DFT results

Formula & Symmetry & Case & Functional & Remark & Energy of formation [eV/atom] \\
\hline
InGa2TeSe2 & Cm, No. 8 & - & HSE06+D3(BJ) & doubtful: it includes the strain energy of another functional's geometry & -0.52 \\
Pb6SnSe2Te5 & I4mm & - & r2SCAN & - & -0.50 \\
3R-tungsten disulfide & - & two-dimensional crystal, 1-layer & rev-vdW-DF2 & - & -0.91 \\
RuCu & P-6m2, No. 187 & - & BLYP & doubtful: it includes the strain energy of another functional's geometry & 0.34 \\
YTi2Co2 & I4/mmm, No. 139 & - & PBEsol & - & -0.32 \\
Nb6WMo5 & Immm, No. 71 & - & PET-MAD-S 1.6 (machine-learned potential) & - & -0.08 \\
MgCdAgInS4 & Cm, No. 8 & - & HSE06 & - & -0.82 \\
Rh5SiGe2 & Pmc21, No. 26 & - & optB88-vdW & doubtful: it includes the strain energy of another functional's geometry & -0.39 \\
Pt4S6TeSe & Cm & - & SevenNet-0 (machine-learned potential) & doubtful: it includes the strain energy of another functional's geometry & -0.33 \\
spinel Sn3N4 & Fd-3m & - & PET-OMAD-S+D3(BJ) (machine-learned potential) & - & -0.09 \\
Be4FeSi & F-43m, No. 216 & - & LDA & - & -0.31 \\
W7Ni6 & R-3m & - & vdW-DF-cx & doubtful: it includes the strain energy of another functional's geometry & -0.03 \\
Cd3ZnS2Se2 & Amm2 & - & r2SCAN & doubtful: it includes the strain energy of another functional's geometry & -0.66 \\
HfNb2Sb & Cmcm & - & r2SCAN & - & -0.34 \\
BaZrF6 & Cmme & - & PBEsol & - & -3.86 \\
CaTl2Br4 & C2/m & - & r2SCAN-L & doubtful: it includes the strain energy of another functional's geometry & -1.62 \\
MoWTl2O8 & Immm, No. 71 & - & rMS-RPBEl & doubtful: it includes the strain energy of another functional's geometry & -1.13 \\
Pd2CuSn & Pmmm & - & r2SCAN+rVV10 & - & -0.35 \\
Ta3Sn & Pm-3n, No. 223 & - & MACE-MPA-0 (machine-learned potential) & - & -0.07 \\
Sc4AlAs3Se3 & Pmm2, No. 25 & - & PBEsol & - & -0.95 \\
Rh6CuNiAl4 & I4/mmm & - & r2SCAN & - & -0.78 \\
Bi3SbSe6 & P21/m, No. 11 & - & PBEsol & - & -0.32 \\
GeBi3O7 & C2221 & - & SevenNet-l3i5 (machine-learned potential) & - & -1.25 \\
TaRh2 & I41/amd, No. 141 & - & PET-OMat-S (machine-learned potential) & - & -0.59 \\